Computed values

Q: What does r²SCAN give for α-GeTe (uniaxial [11-20] strain of +3%) (remark: without LO-TO splitting)?
A: The maximum zone-center phonon frequency (no LO-TO splitting) is 153 cm⁻¹.
As measured, unstrained GeTe (rhombohedral, R3m) has a highest zone-centre phonon of 123 cm⁻¹ (A1 mode, Raman).

Task: estimate the r2SCAN+rVV10 result for Hf2AlC (R-3m).
Answer: average volume per atom 16.4 A^3/atom